Calculated properties

1. a-GaF$_{3}$, ligand transfer F* + Hacac → acac* + HF, which hands acac to a top Ga atom (originally bonded to 5 F), periodic surface cell, 1.39 nm² in area: RPBE//r2SCAN+rVV10 (remark: r2SCAN+rVV10 missed its lab check on barriers; a lower path may exist; one site of one small amorphous model; other bonds change too; the product has a lower form) overall barrier height with desorption, max(E$_{j}$ − E$_{i}$) for state j after state i 0.89 eV